Simulation summary

Ba1 Mg2 O7 Si2 (C2/c), under biaxial strain of +4.5% in the (001) plane; DSH; calculated band gap: 8.37 eV
Al1 Hf1 Mg2 (P4/mmm); HSEsol; calculated band gap: 0.00 eV
Co6 Ge1 Ni1 (P-6m2), (0001) in-plane biaxial strain of +1.5%, no out-of-plane cell relaxation; LDA; calculated band gap: 0.00 eV
V2InO6 (C2/m), +1.5% biaxial strain in the (001) plane; HSE06; calculated band gap: 0.00 eV